First-principles data

Crystal, Theory, Remark, Result
transfer of one H atom from adsorbed C6H6 to the Co(0001) surface to leave adsorbed cyclo[CCHCHCHCHCH], rev-vdW-DF2, -, "breaking C-H bond distance at the TS 1.76 angstrom; imaginary frequency of the transition state (magnitude, rigid slab) 818 1/cm; net QTAIM charge on the adsorbate in the transition state -0.64 e; ΔZPE‡ (forward) -0.17 eV"
surface reaction Ru(CH2CHCHCH2)(CO)_ads → Ru(CH2CHCHCH2)_ads + CO_ads over Ru(0001), optB88-vdW//rev-vdW-DF2, the same calculation in rev-vdW-DF2 missed its lab check, transition-state energy relative to the adsorbed reactant 0.65 eV